MS-B86bl predicts that a cadmium substitutional on aluminum (site 1 of 2) in AgCu15Al4 [P4/mmm] (dopant: Cd, 25%) has a mean density of states in a window of roughly ±0.4 eV centred on E_F of 0.314 states/eV per atom.

DFT-PBEsol predicts that a barium substitutional on lanthanum in LaRh3Ga2 [P6/mmm] (site fraction 1/6) has a mean density of states in a window of roughly ±0.4 eV centred on E_F of 0.504 states/eV per atom.